Computed values

1. CsAgMn₂I₈ in R3̄: r2SCAN+U+rVV10 mean Bader charge (Cs) 0.84 e, mean Bader charge (Ag) 0.46 e, mean Bader charge (Mn) 1.14 e, mean Bader charge (I) -0.45 e
2. FeRu₃Si₂ in P4/mmm: DFT (r2SCAN) volume 12.6 Å³ per atom